Computed values

When cubic Co3 Fe1 in Pm-3m is calculated with r2SCAN meta-GGA, the formation energy of the most stable exchange antisite pair is 0.14 eV.